Computed values

When a Si dangling bond (backed by three Si, a centre of the Pb family) with Sb in place of the Si near the interface of SiO2 on Si(001) (model 3) (0.9 Å into the Si from interface 1) is calculated with r2SCAN meta-GGA (remark: one site in one model; shallow levels aren't counted), the stable charge across the gap of Si is 0.00 e.